HSE12s predicts that γ-Nb4N3 in I4/mmm has a density of electronic states g(E) within roughly 0.4 eV on either side of the Fermi level of 0.323 states/eV per atom. r²SCAN predicts that Al substituting for Ga in Sr2Au6Ga3 in R-3c (1 in 12) has a density of electronic states g(E) within roughly 0.4 eV on either side of the Fermi level of 0.319 states/eV per atom. MVS predicts that Mn_{Nb} (6-fold site) in tetragonal niobium silicide Nb₃Si₂ in P4/mbm, no. 127 (1 out of 18) has a density of electronic states g(E) within roughly 0.4 eV on either side of the Fermi level of 0.487 states/eV per atom, a spin polarisation in the vicinity of the Fermi level of 0.07 %, a net spin magnetization integrated over the cell of 4.428 Bohr magnetons and a largest on-site spin moment of 3.591 Bohr magnetons. PBEsol gives tetragonal strontium nickel phosphide SrNi₄P₂ in P4₂/mnm, no. 136 a density of electronic states g(E) within roughly 0.4 eV on either side of the Fermi level of 0.736 states/eV per atom, a VRH shear modulus G of 75.46 GPa, a Young's modulus (Voigt–Reuss–Hill average) of 194.9 GPa, an elastic stiffness constant C11 of 220.5 GPa, an elastic stiffness constant C12 of 101.4 GPa and an elastic stiffness constant C13 of 133.0 GPa. r²SCAN gives a neutral Ir vacancy in Ru2IrSi3 in P4/mmm (24-atom cell) a density of electronic states g(E) within roughly 0.4 eV on either side of the Fermi level of 0.231 states/eV per atom. PBEsol gives neutral Pd_{Mg} in tetragonal Mg-Zr-Pd compound MgZrPd₂ in P4/mmm, no. 123 (32-atom supercell) a density of electronic states g(E) within roughly 0.4 eV on either side of the Fermi level of 0.732 states/eV per atom. HSE06 predicts that neutral V_{Cu} in tetragonal Ta-Cu compound Ta₃Cu₂ in I4/mmm, no. 139 (25-atom supercell) has a density of electronic states g(E) within roughly 0.4 eV on either side of the Fermi level of 0.440 states/eV per atom. HSEsol gives Si7C3 in I-4m2 a density of electronic states g(E) within roughly 0.4 eV on either side of the Fermi level of 0.069 states/eV per atom. PBEsol gives neutral V_{Hf} in monoclinic Ti₅Hf₂C₂N₅ in C2/m, no. 12 (42-atom supercell) a density of electronic states g(E) within roughly 0.4 eV on either side of the Fermi level of 0.299 states/eV per atom. optB86b-vdW predicts that Ti_{Ta} in 211 MAX phase Ta₂AlC (1 out of 16) has a density of electronic states g(E) within roughly 0.4 eV on either side of the Fermi level of 0.317 states/eV per atom. PBEsol predicts that a neutral Al-on-Ge antisite in La3RhAl3Ge2 in P31m (27-atom cell) has a density of electronic states g(E) within roughly 0.4 eV on either side of the Fermi level of 0.499 states/eV per atom. vdW-DF2 predicts that tetragonal ruthenium iridium oxide RuIrO₄ in I4₁md, no. 109 has a density of electronic states g(E) within roughly 0.4 eV on either side of the Fermi level of 0.481 states/eV per atom. r2SCAN+SOC gives Sr_{Ba} in orthorhombic Ba-Mg-Al compound BaMg₅Al₂ in Immm, no. 71 (doped with 12.5% strontium) a density of electronic states g(E) within roughly 0.4 eV on either side of the Fermi level of 0.390 states/eV per atom. HSE06 predicts that Zn_{Ge} in hexagonal yttrium germanide Y₅Ge₃ in P6₃/mcm, no. 193 (1 out of 12) has a density of electronic states g(E) within roughly 0.4 eV on either side of the Fermi level of 0.435 states/eV per atom. PBEsol predicts that rhombohedral Y-Sc-Pd-Sn compound YScPd₄Sn₂ in R3̄m, no. 166 has a density of electronic states g(E) within roughly 0.4 eV on either side of the Fermi level of 0.489 states/eV per atom. PBEsol predicts that P substituting for C (next to 6 V) in NbVC in P3m1 (1 in 12) has a density of electronic states g(E) within roughly 0.4 eV on either side of the Fermi level of 0.648 states/eV per atom. HSE06 predicts that neutral V_{Mg} in rhombohedral Sr-Mg-Y-Au compound SrMg₂YAu₄ in R3̄m, no. 166 (32-atom supercell) has a density of electronic states g(E) within roughly 0.4 eV on either side of the Fermi level of 0.435 states/eV per atom. rev-vdW-DF2 gives neutral Nᵢ in hexagonal Mo-Ir-Rh compound Mo₂Ir₃Rh₃ in P6̄m2, no. 187 (24-atom supercell) a density of electronic states g(E) within roughly 0.4 eV on either side of the Fermi level of 0.768 states/eV per atom. GAM predicts that Y2Sc2Ag3Hg5 in P1 has a density of electronic states g(E) within roughly 0.4 eV on either side of the Fermi level of 0.645 states/eV per atom. r²SCAN gives rhombohedral Mn-Pd-In-Sn compound Mn₂Pd₄InSn in R3̄m, no. 166 a density of electronic states g(E) within roughly 0.4 eV on either side of the Fermi level of 0.379 states/eV per atom, a spin polarisation in the vicinity of the Fermi level of -17.32 % and a largest on-site spin moment of 4.147 Bohr magnetons. SCAN predicts that In_{Al} in Ti₅Al₂C₃ MAX phase (doped with 16.7% indium) has a density of electronic states g(E) within roughly 0.4 eV on either side of the Fermi level of 0.329 states/eV per atom. rev-vdW-DF2 gives a neutral O interstitial in Sr2MoAlO6 in Fm-3m (40-atom cell) a density of electronic states g(E) within roughly 0.4 eV on either side of the Fermi level of 0.278 states/eV per atom, a spin polarisation in the vicinity of the Fermi level of 35.50 %, a net spin magnetization integrated over the cell of 1.865 Bohr magnetons and a largest on-site spin moment of 0.568 Bohr magnetons. r2SCAN+rVV10 gives Zn_{Ir} in tetragonal VIr (1 out of 16) a density of electronic states g(E) within roughly 0.4 eV on either side of the Fermi level of 0.892 states/eV per atom. MS0 predicts that trigonal tantalum tungsten molybdenum nitride Ta₂WMo₅N₈ in P3m1, no. 156 has a density of electronic states g(E) within roughly 0.4 eV on either side of the Fermi level of 0.342 states/eV per atom.